According to r²SCAN, Nb2Ru2CN [Imm2, No. 44] has an average volume per atom of 12.5 A^3/atom.